crystal & symmetry & case & functional & result \\
\hline
trigonal ordered Mo0.5W0.5N & P-3m1 & - & r²SCAN & average DOS within approximately ±0.2 eV of the Fermi level 0.440 states/eV per atom; mean carrier speed at the Fermi energy 7.388 10⁵ m/s \\
monoclinic Nb2Ta2CN3 & Cm & +3% uniaxial deformation along [100] & PBEsol & average DOS within approximately ±0.2 eV of the Fermi level 0.330 states/eV per atom \\
tetragonal PdCo2Fe3 & P4/mmm & lattice fixed to that of Fe3Co2Ni & PBEsol & average DOS within approximately ±0.2 eV of the Fermi level 1.048 states/eV per atom; spin polarization near the Fermi level -71.96 %; highest spin moment of any atom 2.798 μ_B \\
monoclinic AlCu2Ni & P2/m & +3.6% biaxial strain parallel to (010) & LDA & average DOS within approximately ±0.2 eV of the Fermi level 0.414 states/eV per atom; mean carrier speed at the Fermi energy 5.637 10⁵ m/s; strain-induced change in total energy 21.98 meV per atom; mean in-plane stress (negative in compression) 8.678 GPa \\